MACE-MPA-0+D3(BJ) (machine-learned potential) predicts that Cs2 Pb1 Se4 Zn2 (C2/m, #12) has a min. optical phonon freq. at Γ (imag. as negative) of 40.66 cm-1.